First-principles data

r2SCAN run on Y₂MnC₄ (P-1, no. 2) finished: mean Bader basin volume V_Bader of Y = 13.9 Å^3, mean Bader basin volume V_Bader of Mn = 11.8 Å^3, mean Bader basin volume V_Bader of C = 13.4 Å^3
r2SCAN run on Ba₂Ag₄SnGe₃ (P-4m2, no. 115) finished: reflectivity (450 nm) = 37 %, reflectivity (550 nm) = 40 %, reflectivity (633 nm) = 55 %, reflectivity (650 nm) = 57 %
r2SCAN run on Fe₂Ru₂Ir₅ (C2/m, no. 12) finished: E_f = -0.03 eV/atom
r2SCAN run on RuRh6Pd (P4/mmm) finished: elastic constant C11 = 431 GPa, elastic constant C12 = 201 GPa, elastic constant C13 = 195 GPa, elastic constant C33 = 426 GPa, elastic constant C44 = 179 GPa, elastic constant C66 = 203 GPa
r2SCAN run on Y₂PdZn (P4/mmm, no. 123) finished: resistivity–mean free path product along the worst axis = 16.1 ×10⁻¹⁶ Ω m²
r2SCAN shifted to the HSE06 gap run on Li₂RaSe₂ (I4/mmm, no. 139) finished: real part of the refractive index at 589 nm with the electric field perpendicular to c = 2.33, refractive index at 589 nm for light polarized along c = 2.35
r2SCAN run on Na2GeOsO6 (P1) finished: electron effective mass m* along a direction tilted 16° from the reciprocal axis b* = 1.9 m_0, me* (7° from [100]) = 6.8 m_0
r2SCAN+rVV10 run on K₃Tl₄InBr₈ (R-3m, no. 166) finished: valence-band separation Ev1 − Ev2 = 1.69 eV
r2SCAN run on RhSi3As2 (P1) finished: compression modulus = 113 GPa
r2SCAN run on Pa₂H₄Te₃ (C2/m, no. 12) finished: calculated Eg = 0.67 eV
r2SCAN run on Ca2NbWN5 (Cmc21) finished: energy above hull (E_hull) = 41 meV per atom, E_coh = 5.84 eV/atom, volumetric mass density = 5.79 g/cm3, energy of formation including the spin-orbit interaction = -1.112 eV/atom
r2SCAN+rVV10 run on CeSn2I8 (C2/m), 119Sn Mössbauer spectrum finished: isomeric shift of Sn referred to CaSnO₃ or SnO₂ = 3.68 mm/s, Sn quadrupole splitting = 1.77 mm/s, principal EFG component Vzz at the Sn site = -20.5 ×10²¹ V/m², asymmetry parameter of the electric field gradient at Sn = 0.49